Q: What does r2SCAN give for polar orthorhombic (Pca21) HfO2 with Gd on 12.5% of the cation sites and compensating vacancies on 3.12% of the O sites (clamped to the polar phase's (111) plane at 0% biaxial strain, in its own lowest orientation, one quasi-random Hf28Gd4O62 cell) (remark: not checked against measurements)?
A: The relative energy with respect to the ferroelectric Pca2_1 film is 0.0 meV per formula unit.

Task: estimate the HSE06 on r2SCAN+rVV10 geometries result for O-deficient, Sc-doped monoclinic HfO2 (P21/c), 6.25% of cation sites holding Sc and 1.56% of O sites empty for charge neutrality (clamped to the polar phase's (001) plane at +3% biaxial strain, in its own lowest orientation, one quasi-random Hf30Sc2O63 cell) (remark: not checked against measurements).
Answer: relative energy with respect to the ferroelectric Pca2_1 film -126.3 meV per formula unit

Task: estimate the HSE06 on r2SCAN+rVV10 geometries result for the antipolar Pbca phase of ZrO2 (clamped to the polar phase's (101) plane at -1% biaxial strain, in its own lowest orientation) (remark: not checked against measurements).
Answer: relative energy with respect to the ferroelectric Pca2_1 film -11.4 meV per formula unit

Q: What does r2SCAN+rVV10 give for tetragonal (P42/nmc) ZrO2 with Ga on 6.25% of the cation sites and compensating vacancies on 1.56% of the O sites (clamped to the polar phase's (111) plane at +3% biaxial strain, in its own lowest orientation, one quasi-random Zr30Ga2O63 cell) (remark: this method missed its lab check; the polar phase is strongly distorted; the tetragonal cell is distorted, and is tetragonal only on average)?
A: The relative energy with respect to the ferroelectric Pca2_1 film is -6.2 meV per formula unit.